Computed values

BaAl2Sn2 (I4/mmm)
functional: DFT-PBEsol
elastic constant C33: 56.67 GPa
elastic constant C44: 12.08 GPa
Poisson's ratio (Hill average): 0.368
longitudinal speed of sound in a polycrystal: 3.396 km/s
transverse speed of sound in a polycrystal: 1.554 km/s
elastic Debye temperature: 173.9 K

Ti2Al3 intermetallic (I4/mmm, tetragonal)
functional: DFT-PBEsol
elastic constant C33: 185.9 GPa
elastic constant C44: 9.08 GPa
Poisson's ratio (Hill average): 0.382

Ru4PdSi5 (P4/mmm)
functional: DFT-PBEsol
elastic constant C33: 360.7 GPa
elastic constant C44: 78.68 GPa
Poisson's ratio (Hill average): 0.326
longitudinal speed of sound in a polycrystal: 6.681 km/s
transverse speed of sound in a polycrystal: 3.398 km/s
elastic Debye temperature: 487.1 K

KMgSbCl6 (P312)
functional: DFT-PBEsol
elastic constant C33: 13.97 GPa
elastic constant C44: 6.75 GPa
Poisson's ratio (Hill average): 0.323
longitudinal speed of sound in a polycrystal: 3.120 km/s
transverse speed of sound in a polycrystal: 1.596 km/s
elastic Debye temperature: 172.5 K

Ta4NbIr5 intermetallic (P4/mmm, tetragonal)
functional: DFT-PBEsol
elastic constant C33: 499.8 GPa
elastic constant C44: 152.3 GPa
Poisson's ratio (Hill average): 0.314
longitudinal speed of sound in a polycrystal: 4.947 km/s
transverse speed of sound in a polycrystal: 2.579 km/s
elastic Debye temperature: 343.8 K

Sc6PdSi2 (P-62m)
functional: DFT-PBEsol
elastic constant C33: 105.0 GPa
elastic constant C44: 56.59 GPa
Poisson's ratio (Hill average): 0.328
longitudinal speed of sound in a polycrystal: 5.739 km/s
transverse speed of sound in a polycrystal: 2.906 km/s
elastic Debye temperature: 358.4 K

titanium silver sulfide Ti3Ag3S8 (R-3m, rhombohedral)
functional: DFT-PBEsol
elastic constant C33: 133.2 GPa
elastic constant C44: 4.27 GPa
highest zone-centre vibration of the computed cell: 374.3 cm⁻¹
Poisson's ratio (Hill average): 0.426

ScPO3 (R3m)
functional: DFT-PBEsol
elastic constant C33: 79.29 GPa
elastic constant C44: 20.90 GPa
Poisson's ratio (Hill average): 0.374
longitudinal speed of sound in a polycrystal: 6.564 km/s
transverse speed of sound in a polycrystal: 2.947 km/s
elastic Debye temperature: 409.9 K